Simulation summary

BaBe3O4 (P-62c, hexagonal) was studied in DFT-PBE, where its ε_s equals 8.
Within DFT-PBEsol, Cu3Ru5 (Im-3m, cubic) (under an applied pressure of 2 GPa) is found to have a near-Fermi-level density of states (DOS, window half-width ≈ 0.2 eV) of 1.484 states/eV per atom, a spin polarization near E_F of 48.27 % and a max. atomic spin moment m_s of 1.150 Bohr magnetons.